DFT results

- K2HBr5 [P2/m]: r2SCAN+rVV10 magnetic moment 0.0 μB per atom
- Nd$_{3}$TaO$_{7}$ [Cmc2$_{1}$, no. 36]: DFT-r2SCAN (remark: 4f moments left out) magnetic moment 0.0 μB per atom
- BaSnBrCl$_{3}$ [P2$_{1}$/m, no. 11]: r2SCAN+rVV10 magnetic moment 0.0 μB per atom
- TaSF$_{3}$ [Immm, no. 71]: r2SCAN+rVV10 magnetic moment 0.0 μB per atom
- AgPb2HgO6 [Cmmm]: DFT-r2SCAN magnetic moment 0.0 μB per atom
- NaCl-type CuCl: B3LYP magnetic moment 0.0 μB per atom
- NaLi$_{3}$(SO$_{4}$)$_{2}$ [P2$_{1}$, no. 4]: DFT-r2SCAN magnetic moment 0.0 μB per atom
- LaIr$_{2}$Al [R$\bar{3}$m, no. 166]: DFT-r2SCAN magnetic moment 0.0 μB per atom